[r2SCAN meta-GGA] TaSi2 (P3112), Ir substituting for Si, 1 in 18: density of states within about 0.4 eV of the Fermi energy = 0.338 states/eV per atom
[HSE06 hybrid DFT] Zr5CSb3 (P63/mcm, No. 193), Ti dopant on a Zr site (17-fold site), on 1 of 20 sublattice sites: density of states within about 0.4 eV of the Fermi energy = 0.445 states/eV per atom
[HSE06 hybrid DFT] Zr3S (Cmcm, No. 63), Cl dopant on a S site, on 1 of 6 sublattice sites: density of states within about 0.4 eV of the Fermi energy = 0.509 states/eV per atom
[GGA-PBEsol] Zr3Pt4 (R-3, No. 148), Al dopant on a Pt site (site 1 of 3), on 1 of 16 sublattice sites: density of states within about 0.4 eV of the Fermi energy = 0.638 states/eV per atom